* the product complex of the gas-phase abstraction Ni(dmap)2 + OH → Ni(CH3N(CH3)CH2C(CH3)O)(dmap) + H2O, doublet; dmap: 1-dimethylamino-2-propoxide: r2SCAN-D4//ωB97X-D3(BJ) (remark: not checked against measurements) enthalpy change from the free reactants at 298 K -178.7 kJ mol⁻¹
* the gas-phase dissociative ionization e⁻ + PH2(OtBu) → PH(OtBu) + H⁺ + 2 e⁻: PBE0-D3(BJ)//ωB97X-D3(BJ) (remark: not checked against measurements) reaction threshold energy from thermochemistry at 0 K 16.73 eV